Crystal	System	Method	Remark	Mo 3d5/2 binding energy (referenced to the Fermi level, calibrated to one measured line) [eV]	Mo 3d5/2 chemical shift referenced to the substrate's own Mo 3d5/2 line [eV]
Mo(110) (clean surface)	surface Mo atom (bonded to 10 Mo, and to 2 O and Ru of the adsorbate; level with the adsorbate-free surface's top heavy atom) beside intact adsorbed Ru(acac)3, surface coverage 0.65 nm⁻²	PBEsol ΔSCF on r²SCAN+rVV10 geometries	its lab check passed, but had no case like this; partly dissociated, with a bond stretched by over 18%; at best metastable, as a reacted form is lower	228.10	0.21